First-principles data

[r²SCAN+rVV10] a parallel bilayer of CaI2 in AbC CaB stacking, sites lettered from the bottom, anions in capitals (remark: not checked against measurements): relative energy with respect to AbC AbC stacking = 70.21 meV per unit cell, vertical distance between the nearest atomic planes of adjacent layers = 4.247 Å
[r²SCAN+rVV10] PtSSe/ZrS₂ heterobilayer (PtSSe on top, S-Pt-Se from the bottom) with the top layer slid 5/12 of the long cell diagonal from AbC CaB stacking, strain-matched to a common lattice, stacking letters run upward with anion sites capitalized, AbC AbC falls at 1/3 (remark: not checked against measurements): relative energy with respect to AbC AbC stacking = 15.41 meV per unit cell, vertical distance between the nearest atomic planes of adjacent layers = 2.974 Å, electrostatic potential step Δφ across the slab (vacuum above minus below) = 671.1 mV